{"formula": "Co3 Rh5", "sg": "R-3m, no. 166", "case": "double counting: fixed, bands: r2scan, kelvin: 600", "xc": "r²SCAN+DMFT at 600 K with a fixed double counting", "magnetic-ion character at the poorer band edge in DMFT, set to 0 if gapless or if a wide band determines the gap [%]": 0.00}
{"formula": "α-boron suboxide", "xc": "diffusion Monte Carlo on cohesion (with LDA's fixed nodes)", "DMC atomization energy per atom [eV atom⁻¹]": 6.30}
{"formula": "BaZnTi2N4", "sg": "Ama2", "xc": "r²SCAN", "mean atomic volume [Å³ per atom]": 16.7}
{"formula": "Cu1 In1 Mn1 O3", "sg": "R3m, no. 160", "xc": "r²SCAN+U", "G [GPa]": 32, "Young's modulus E [GPa]": 89}